First-principles data

[DFT (PBEsol)] Cu2AlGaO4 (space group Imm2), -0.5% biaxial strain in the (001) plane (remark: doubtful): hole effective mass (harmonic mean over directions) = 2.243 m0
[rev-vdW-DF2] WMoSe4 (space group P-3m1), external pressure of 6 GPa: a = 3.243 Å, unit-cell edge length c = 24.68 Å, theoretical density = 8.801 g/cm³, mean nearest-neighbor separation = 2.521 Å, d_min(Mo–first shell) = 2.517 Å, maximum first-shell Mo–neighbour separation r_max = 2.517 Å
[DFT (PBEsol)] Mn3Fe3Ni4 (space group P4/mmm), +3.6% axial strain along [110] at fixed cross-section (remark: doubtful): mean nearest-neighbor separation = 2.463 Å, d_min(Fe–first shell) = 2.433 Å, maximum first-shell Fe–neighbour separation r_max = 2.534 Å
[DFT (PBEsol)] TaNbO5 (space group P2/m), applied [010]–[100] shear of +1.12% (remark: doubtful): hole effective mass (harmonic mean over directions) = 2.050 m0
[DFT (PBE)] Rb2WI6 (space group Fm-3m): mean atomic volume = 43 Å^3/atom
[DFT (PBE)] TiSnS4, isolated sheet, strained +2% along both in-plane axes (remark: doubtful: the gap is so narrow that the bands may be inverted): hole effective mass (harmonic mean over directions) = 0.321 m0
[HSE06@PBE] SiGeP2O (space group P21), (010)-plane biaxial strain: +1.5%, cell clamped out of plane: calculated VBM–CBM gap = 2.1 eV
[DFT (PBEsol)] Nb3AsP2 (space group Cm), Cm site ordering, fraction of unlike pairs = 42%: theoretical density = 7.162 g/cm³, mean nearest-neighbor separation = 2.532 Å, a = 11.88 Å, b-axis length = 3.342 Å, unit-cell edge length c = 10.13 Å, β (conventional cell) = 106.5 °
[DFT (PBE)] L11 PtCu, external pressure of 12 GPa: D(E) averaged from about 0.2 eV below to about 0.2 eV above E_F = 0.413 states/eV per atom, mean Fermi speed = 7.626 10⁵ m/s, enthalpy difference with respect to the CsCl-type structure = -58.70 meV/atom
[PET-MAD-S 1.6 (machine-learned potential)] HfZr3C4 (space group P4/mmm), (001) in-plane biaxial strain of +0.5%: mean atomic volume = 13 Å^3/atom
[HSE06@PBE] LiAuF6 (space group R-3), (0001)-plane biaxial strain: +1.6%, cell clamped out of plane: calculated VBM–CBM gap = 4.4 eV
[MACE-MPA-0 (machine-learned potential)] PbSc2ZrO6 (space group I-42m): lowest q = 0 optical phonon frequency ν_opt (minus sign if imaginary) = -258.3 cm-1
[DFT-LDA] CuC2N2S2, isolated sheet (remark: doubtful): a = 3.652 Å
[SevenNet-l3i5 (machine-learned potential)] ZrSi2CGe2 (space group Imm2): Hill-averaged shear modulus G_H = 9.03 GPa, E_VRH = 26.05 GPa, Hill-averaged Poisson ratio = 0.442, longitudinal wave velocity of the polycrystalline aggregate = 4.416 km s⁻¹, isotropic aggregate V_S = 1.420 km s⁻¹, elastic-constant Debye temperature T_D = 180.9 K
[PBE+U] Sr2MnS3O9 (space group P-1): net spin moment = 0.3 μB per atom
[DFT (PBEsol)] MnPdAgIn (space group F-43m): mean atomic volume = 16 Å^3/atom
[DFT (PBE)] SiSn (space group P63mc), ε_[1-100] = +1%, uniaxial (remark: without LO-TO splitting): ω_max(Γ) = 334 cm-1
[PET-OMat-S (machine-learned potential)] CrPS4, isolated sheet, strained +1% along both in-plane axes: strain energy = 1.346 meV/atom, mean normal membrane stress (tension positive) = 0.637 N/m
[PET-OMAD-S (machine-learned potential)] GeSiCSn (space group Pmm2): mean atomic volume = 18 Å^3/atom
[PBE+D3(BJ)] Hf2ZrSe6 (space group P-3m1): mean atomic volume = 24 Å^3/atom
[DFT-LDA] InGaAsBi (space group Pmm2) (remark: without LO-TO splitting): ω_max(Γ) = 218 cm-1
[PBE+D3(BJ)] 3R-MoSSe, (0001)-plane biaxial strain: -3%, cell clamped out of plane: lowest q = 0 optical phonon frequency ν_opt (minus sign if imaginary) = 210.3 cm-1
[DFT (PBEsol)] ZrFe6Ge6 (space group P6/mmm): calculated VBM–CBM gap = 0.0 eV
[DFT (PBE)] CaSrTi2O6 (space group P4/mmm), external pressure of 6 GPa (remark: doubtful): hole effective mass (harmonic mean over directions) = 1.147 m0